First-principles data

| crystal | symmetry | case | theory | remark | electron affinity [eV] |
|---|---|---|---|---|---|
| Sn₂Pt₂SSe₇ | Cm | ultrathin sheet, layer number N = 1 | HSE03 | doubtful | 4.57 |
| RbAlPH | P6₃mc | (112̄0)-oriented surface, 9.9 Å thick film | WC | - | 1.50 |
| LaHCl₂ | R3m | ultrathin sheet, 3 ML | HISS+SOC | doubtful | 2.54 |
| Ba-Ca-Sn compound BaCaSn | Pnma | (001)-oriented surface, 19.1 Å thick film | HSE03 | - | 1.92 |
| Sn₃Se₄ (tin selenide) | C2/m | (110)-oriented surface, 3.8 Å thick film | optB86b-vdW | - | 4.71 |
| Ba₃SiO | Pnma | (001)-oriented surface, 7.4 Å thick film | r2SCAN | - | 1.46 |
| ScAsSe | Pnma | (001) surface, 13.6 Å film | PBEsol | - | 4.27 |
| InAl3P3Sb | R3m | (11-20) surface, 6.1 Å film | PBEsol | - | 5.04 |
| VPt₄S₃Se₇ | Cm | ultrathin sheet, 2 ML | HSE06+D3(BJ) | doubtful: this k-mesh is coarse for a metal | 5.20 |
| InGaSe2 | P3m1 | sheet, 3 layers | r2SCAN | doubtful | 4.26 |
| Cd₂Hg₃STe₄ | Cm | (010)-oriented surface, 9.0 Å thick film | r2SCAN | - | 4.12 |
| Li₂CaBr₄ (lithium calcium bromide) | C2/m | (110)-oriented surface, 16.2 Å thick film | TASK | - | 0.97 |
| BaH₄O₂Br₂ | C2/c | (001)-oriented surface, 11.4 Å thick film | r2SCAN | - | 1.61 |
| BiSb₃Se₄Te₂ | Cm | ultrathin sheet, 3 ML | LDA | doubtful | 4.97 |
| HfSnSSe₃ | - | neutral S on the Sn site in a sheet, 24 atoms/cell | HSE06 | doubtful | 5.15 |
| KNa₂VSe₄ (potassium sodium vanadium selenide) | - | (100)-oriented slab, approximately 11 Å thick, indexed in the unit cell of the ordered structure | HSE06 | - | 4.21 |
| YF3 | P-3c1 | (0001) surface, 3.5 Å film | AM05 | - | 1.62 |
| InBN₂ | I4̄2d | (110)-oriented surface, 9.5 Å thick film | r2SCAN | - | 3.98 |
| BaCu2S2 | Pnma | (001) surface, 20.4 Å film | LDA | - | 1.78 |
| Na2PtS2 | Immm | (010) surface, 6.6 Å film | HISS+SOC | - | 2.74 |
| ordered In₀.₈Ga₀.₂As | I4̄ | (100)-oriented surface, 9.5 Å thick film | PBEsol | - | 3.99 |
| Ca₃TaN₃ (calcium tantalum nitride) | Cmcm | (001)-oriented surface, 12.7 Å thick film | PBEsol | - | 2.83 |
| PbTe2 | Pa-3 | (001) surface, 7.6 Å film | WC | - | 3.47 |
| YSc₂N₃ (yttrium scandium nitride) | Cmcm | (100)-oriented surface, 11.4 Å thick film | PBEsol | - | 2.63 |